Computed values

Formula; Case; Functional; Remark; Co-adsorption energy of both molecules before reaction (negative if bound) [eV]
a-SiO2 with Si-CH3 species at an areal density of 4.1 nm⁻²; etch step (*O)3Si(CH3) + HF(g) + NH3(g) → (*O)3SiF + CH4(g) + NH3(g) (HF replacing CH3, with NH3 as the proton's relay), at the Si that starts bonded to O at 1.61, O at 1.64, O at 1.66 and C at 1.84 Å, whose 1.84 Å bond breaks, 1.45 nm² cell; HSE06-D3(BJ)//r2SCAN+rVV10 with a ωB97M-V cluster correction; "not checked against measurements; one patch of a glass that a learned potential made; one site of one small amorphous model"; -1.07